Simulation summary

formula  symmetry  case  method  γ_surf [J/m²]
Ni8N  Pmma  (001) surface  r2SCAN meta-GGA  0.6
RuIr3O8  Immm  (010) surface  r2SCAN meta-GGA  1.7
(001)-oriented MnGaN2 surface  Pna21  -  r2SCAN meta-GGA  1.3
(103)-oriented LiHg2InS4 surface  I-4  -  r2SCAN+rVV10  0.6